Computed values

gaseous WF5(NCO), name: pentafluoro(isocyanato)tungsten / ωB97X-D3(BJ) / zero-point vibrational energy (ZPVE) 0.707 eV
a-InGaO (In:Ga = 1:5), O atom (bonded to 3 Ga; 3.58 Å from the defect) at interstitial H (charge -1; as H on metal; nearest metals Ga at 1.6 Å, Ga at 2.6 Å, Ga at 3.1 Å, Ga at 3.2 Å and Ga at 3.3 Å) / r²SCAN (remark: not checked against measurements; a learned potential made the glass; usually not the lowest form at this charge; without the cell's charged background, about 0.2 eV higher per unit of positive charge; with the core hole its sign may differ) / initial-state chemical shift of the O 1s binding energy from its mean in the defect-free film 0.62 eV / defect-induced initial-state shift in the O 1s binding energy of the same atom -0.11 eV
amorphous InGaZnO4 (a-InGaZnO4), O atom (bonded to 1 In, 1 Ga and 2 Zn; 3.50 Å from the defect) at an O vacancy holding two H (charge +2; as one H on metal and a hydroxyl; the missing O was bonded to 2 In, 1 Ga and 1 Zn; nearest metals Ga at 2.0 Å, In at 2.2 Å, Zn at 2.5 Å, In at 2.5 Å and Zn at 3.2 Å) / HSE06 on r2SCAN geometries (remark: such values missed their lab check; a learned potential made the glass) / nuclear quadrupole coupling constant C_Q of ¹⁷O 1.51 MHz
the reaction HCOOH* + Br* → HCOO* + HBr* on Mo(321) / rev-vdW-DF2 (remark: not checked against measurements) / reaction energy relative to isolated adsorbed species, without coadsorbate interactions 1.32 eV
Ge in place of one Mo atom 1.2 Å below the Si-terminated hexagonal MoSi2(10-11) surface, Ge relaxes off the site / RPBE on rescaled rev-vdW-DF2 geometries (remark: the same calculation in rev-vdW-DF2 missed its lab check on pure metals) / Ge-for-Mo substitution energy vs. solid germanium and molybdenum 2.15 eV / segregation energy ΔE_seg referenced to a like site 4.6 Å beneath the surface (negative values favour this site) -2.42 eV
beta′-ZnCu / RPBE//rev-vdW-DF2 (remark: not checked against measurements; has imaginary modes) / ΔEf -0.09 eV/atom [measured: formation enthalpy = -23 kJ/mol]
gas-phase dissociative ionization e⁻ + RhCp(NMe3) → Rh(NMe3) + Cp⁺ + 2 e⁻ / ωB97M-V//ωB97X-D3(BJ) (remark: not checked against measurements) / thermochemical threshold at 0 K 11.67 eV
amorphous Ga2O3 (a-Ga2O3), Ga atom (with a share of the trapped electrons; neighbours O at 1.92, 1.95 and 1.97 Å; nearest metal Ga at 2.36 Å; 2.71 Å from the defect) at an O vacancy holding one H (charge -1; as H on metal; the missing O was bonded to 3 Ga; nearest metals Ga at 1.7 Å, Ga at 1.9 Å, Ga at 2.2 Å, Ga at 2.7 Å and Ga at 3.2 Å) / LAK on r2SCAN geometries (remark: such values missed their lab check; a learned potential made the glass; metals trap two of the electrons, and in HSE06 such forms are almost never as stable as charge +1; the sign means little, as η is near 1) / ⁷¹Ga NMR quadrupolar coupling parameter C_Q -20.1 MHz / η (EFG) 0.98